DFT results

formula, symmetry, case, functional, VBM depth below vacuum [eV]
ordered LiBa₀.₅Sr₀.₅Bi, P3̄m1, "(112̄0) slab, 7.4 Å film", PBEsol, 3.51
BaYAgSe3, Cmcm, "(110) surface, 4.0 Å film", PBEsol, 4.71
ordered Mg₀.₂₅Cd₀.₂₅Zn₀.₅Te, R3m, "(112̄0) slab, 11.0 Å film", PBEsol, 5.32
SrAs₂O₆, P6₃/mcm, "(101̄1) slab, 3.9 Å film", HSE03, 8.82